First-principles data

theta-alumina (C2/m), aluminum–oxygen divacancy, charge 0, spin 1/2, on the Al site with 4 O at a mean 1.77 Å and the O site with 3 Al at a mean 1.83 Å, about Cs symmetry, nucleus: Al with 6 O at 1.88 to 1.96 Å, part of the defect, 3.6 Å from the atom with the most spin by r²SCAN on HSE06 geometries (remark: the isotropic part lacks core polarization) => isotropic ²⁷Al HFCC -1.42 MHz, ²⁷Al anisotropic hyperfine constant b (A∥ = a + 2b) 0.40 MHz
aluminum nitride (AlN), silicon at the nitrogen position, charge +2, spin 3/2, about C3v symmetry, nucleus: Al with 4 N at 1.86 to 1.90 Å, 4.9 Å from the atom with the most spin, mean of 6 alike by PBEsol on HSE06 geometries (remark: the isotropic part lacks core polarization) => isotropic ²⁷Al HFCC 2.86 MHz, ²⁷Al anisotropic hyperfine constant b (A∥ = a + 2b) 0.64 MHz